At the PBEsol on HSE06 geometries level, interstitial Ir in wurtzite GaN in P63mc (charge 0, spin 1/2, about Cs symmetry, nucleus: N with 4 Ga at 1.91 to 2.06 Å and 1 Ir at 2.44 Å, 2.44 Å from the atom with the most spin) shows a ¹⁴N isotropic hyperfine coupling constant of 1.38 MHz, a ¹⁴N anisotropic hyperfine constant b (A∥ = a + 2b) of 2.69 MHz, a ¹⁴N nuclear quadrupole coupling constant of -0.69 MHz and a Voronoi atomic spin population ρ of 0.054 electrons.

At the DD-PBE0 on HSE06 geometries level, a complex of Si on the Al site and a vacancy on the Al sublattice in w-AlN (charge 0, spin 1, about C1 symmetry, nucleus: N with 3 Al at 1.86 to 1.89 Å, 3.51 Å from the atom with the most spin) shows a ¹⁴N isotropic hyperfine coupling constant of 14.7 MHz, a ¹⁴N anisotropic hyperfine constant b (A∥ = a + 2b) of 18.2 MHz, a ¹⁴N nuclear quadrupole coupling constant of 5.32 MHz and a Voronoi atomic spin population ρ of 0.800 electrons.

According to PBEsol on HSE06 geometries, Ni on B's site in BN in F-43m (charge -1, spin 1, about Cs symmetry, nucleus: N with 3 B at 1.50 to 1.51 Å and 1 Ni at 1.82 Å, 1.82 Å from the atom with the most spin, mean of 2 alike) has a ¹⁴N isotropic hyperfine coupling constant of 4.78 MHz, a ¹⁴N anisotropic hyperfine constant b (A∥ = a + 2b) of 4.42 MHz, a ¹⁴N nuclear quadrupole coupling constant of -0.92 MHz and a Voronoi atomic spin population ρ of 0.152 electrons.

At the DFT-HSE06 level, Re on the Si site in beta-N4Si3 (charge +1, spin 1, about Cs symmetry, nucleus: N with 2 Si at 1.73 to 1.74 Å and 1 Re at 1.90 Å, 1.9 Å from the atom with the most spin, mean of 2 alike) shows a ¹⁴N isotropic hyperfine coupling constant of -0.63 MHz, a ¹⁴N anisotropic hyperfine constant b (A∥ = a + 2b) of 2.98 MHz, a ¹⁴N nuclear quadrupole coupling constant of -1.72 MHz, an asymmetry parameter of the electric-field-gradient (EFG) tensor of 0.26, a Voronoi atomic spin population ρ of 0.144 electrons and a s-orbital spin population in the atom's PAW sphere of 0.001 electrons.